Calculated properties

B2 RhAl [Pm-3m, #221], biaxial ε∥ = -1.5%, (001) plane by MACE-MPA-0 (machine-learned potential) -> average volume per atom 13.3 Å3/atom
In3AlSn4 [Cmmm] by HSE06 -> DOS near EF (about ±0.2 eV) 0.399 states/eV per atom